H_i defect in amorphous In-Zn oxide, cation ratio In:Zn = 1:1, structure 6, 162 atoms per cell
functional: HSE06 (relaxed in HSE06)
remark: a learned potential made the glass; not checked against measurements; the RPA puts such levels lower in energy; the trap may ionise in a larger cell
depth of the thermodynamic transition level ε(+1/-1) below the CBM, using the most stable site for each charge: -0.58 eV

α-moly disilicide (space group I4/mmm), S_Mo
functional: PBEsol
remark: not checked against measurements
relaxation volume ΔV_rel: 6.5 Å^3
formation energy sensitivity to equibiaxial tensile strain in the (001) plane, ∂E_form/∂ε: -110 meV/%
slope of defect formation energy vs. axial tensile strain, uniaxial stress in the [100] direction: -41 meV/%

InGaZnO₄:Ta (R3m, 25% substitution on the Zn site, [Ta] = 3.1×10²¹ cm⁻³), gallium and zinc occupying different crystal layers, neutral dopant superlattice, r2SCAN cell parameters of the undoped host, site symmetry m (Cs), SOC excluded
functional: LAK on r2SCAN geometries
remark: the same calculation in HSE06 missed its lab check; another form is close in energy, and other methods may prefer it; the mass is rough, as the band is strongly mixed
electron optical effective mass: 0.846 m_e
bare plasma energy: 3.16 eV

dissociative electron attachment to gas-phase SiCl₃I yielding SiCl₃⁻ + I
functional: PBE0-D3(BJ)//ωB97X-D3(BJ)
remark: not checked against measurements
thermodynamic energy threshold E_thr at 0 K: 0.26 eV

clean Si(001)-2×1 with one P atom at the nearest top-layer site of the same type, not bonded to the site, reaction GeH4(g) → GeH3* + H* (dissociative adsorption) at the two atoms of one dimer (bare Si and bare Si), surface cell area 2.36 nm²
functional: transition-state theory on r2SCAN+rVV10
remark: this method missed its lab check on barriers
log k (base 10, s⁻¹) referenced to the adsorbed state, T = 800 °C: 10.7
log k (base 10, s⁻¹) referenced to the adsorbed state, T = 1000 °C: 11.0

Si0.5Ge0.5(100)-(2×1), with one F on each dimer atom, etch step (*Ge)SiF3 + HF(g) → *GeH + SiF4(g) (HF breaking the last Si-Ge back bond; once the site has reacted with 2 F2), at a site where one Si atom starts bonded to F at 1.56, F at 1.59, F at 1.59, Ge at 2.36 Å, 1.22 nm² cell
functional: HSE06-D3(BJ)//r2SCAN+rVV10
remark: not checked against measurements; one random arrangement of the alloy; other bonds change too
ΔE_rxn (separated reactants → separated products): -1.08 eV
ΔE_rxn (separated reactants → adsorbed products, before desorption): -1.50 eV
desorption energy of the volatile product: 0.42 eV

hexagonal beryllium (space group P6₃/mmc), (112̄0) cleavage, stepped cleavage surface, 3.57 Å × 7.84 Å surface cell
functional: PBEsol on rescaled r2SCAN geometries
remark: not checked against measurements
Griffith work of fracture after relaxation (both fracture surfaces together, lowest-energy structure identified by r2SCAN): 4.65 J m⁻²

AbA BaB-stacked van der Waals heterostructure of monolayer WSSe (Se-W-S, Se side down) on monolayer MoSe₂, bottom-up stacking notation, uppercase anions, strained into a commensurate 1×1 cell
functional: optB86b-vdW
remark: not checked against measurements
electrostatic potential difference (vacuum above minus vacuum below): -680.9 mV
ω_shear (rigid layers): 17.5 cm⁻¹
rigid-layer breathing mode frequency: 29.2 cm⁻¹